| Crystal | Space group | System | Method | Calculated band gap E$_g$ [eV] | observed |
|---|---|---|---|---|---|
| Ga4 N3 P1 | Pm, No. 6 | - | LAK | 0.28 | - |
| Ba2 Br1 Li1 O2 | R$\bar{3}$m, No. 166 | - | PBEsol | 2.82 | - |
| Mn1 Pt3 | Pm$\bar{3}$m, No. 221 | cell parameters taken from MnFe$_3$ | OFR2 | 0.00 | - |
| Ga1 N1 | - | shear strain of +2.25% between the [1$\bar{1}$00] and [11$\bar{2}$0] directions | HSE06 | 3.14 | unstrained Ga1 N1 (wurtzite, P63mc): band gap 3.4 eV (at Γ) |
| K1 S4 Se4 | I$\bar{4}$, No. 82 | - | HSE06 | 0.00 | - |
| As3 Ga1 In4 Sb2 | R3m, No. 160 | pressure: 6 GPa | rev-vdW-DF2 | 0.00 | - |
| La2Se3 | R-3c | - | GW (G0W0 from r²SCAN) | 3.66 | La2Se3 (I-43d): band gap 2.3 eV |
| CdSiP2 | I-42d | - | HSE06 | 2.03 | band gap 2.21 eV (chalcopyrite) |
| B1 Ga3 P4 | Pmm2, No. 25 | - | PBEsol | 0.76 | - |
| Sb4Se3 | R-3m | at 2 GPa | LDA (VWN) | 0.00 | - |
| Cs1 F6 I1 | R$\bar{3}$, No. 148 | (10$\bar{1}$0) biaxial strain, ε = -2% | GW (G0W0 from HSE06) | 7.33 | - |
| Cu2 Ir1 Mg1 | P4/mmm, No. 123 | - | HSE03 | 0.00 | - |
| Cr1 Fe2 N1 Sc1 | P4/mmm, No. 123 | - | PBEsol+DMFT | 0.00 | - |
| Mo3WTe8 | P-6m2 | - | PBEsol+DMFT | 0.94 | - |
| CuAlSnSe4 | I-4 | - | DD-RSH-CAM | 2.14 | CuAlSnSe4 (tetragonal): band gap 1.9 eV |
| Cd1 Cl4 Rb2 | I4/mmm, No. 139 | - | HSE06 | 4.56 | - |
| Mg4 O5 Zn1 | I4/mmm, No. 139 | pressure: 3 GPa | r2SCAN | 3.58 | - |
| C3 Ta1 Ti2 W3 | P3m1, No. 156 | - | PBEsol | 0.00 | - |
| Ge2 S8 Si1 Sn1 | P$\bar{4}$, No. 81 | - | HSE06 | 3.65 | - |
| CaCo2P2 | I4/mmm | - | r²SCAN+rVV10 | 0.00 | - |
| Mg2 O4 Si1 | Fd$\bar{3}$m, No. 227 | - | r²SCAN+D3(BJ) | 5.97 | Mg2 O4 Si1 (forsterite, Pnma): band gap 8.7 eV (300 K, normal-incidence specular reflectance) |
| HfTiSi4C6 | Cm | - | HISS | 1.93 | - |
| B1 AlN | - | - | HSE06 | 6.04 | AlN (P63mc): band gap 6.23 eV (300 K) |
| Hf3ZrN2S2 | P3m1 | on the lattice of Hf3ZrC2S2 | HSE06 | 0.00 | - |
| Ca2 Fe1 O3 | Immm, No. 71 | cell parameters taken from Sr$_2$FeO$_3$ | r²SCAN-L | 0.00 | - |
| Cd4 S1 Se1 Te2 | I$\bar{4}$2m, No. 121 | - | LDA | 0.51 | - |
| Ag2 Ba2 Br2 Se1 Te1 | P4mm, No. 99 | - | HSE06 | 2.04 | - |
| Ti4Co3Cu | Pmmm | - | WC | 0.00 | - |
| Mg4 S2 Se3 Zn1 | Imm2, No. 44 | (001) biaxial strain, ε = -0.75% | HSE06 | 3.61 | - |
| LaLuAg2Cu2Zn6 | Imm2 | -0.8% biaxial strain in the (010) plane | HSEsol | 0.00 | - |
| Ge1 Ni2 Si5 Sr2 | Amm2, No. 38 | pressure: 6 GPa | vdW-DF-cx | 0.00 | - |
| Cs1 Fr2 H4 Pt2 Rb1 | Amm2, No. 38 | - | PBEsol | 1.19 | - |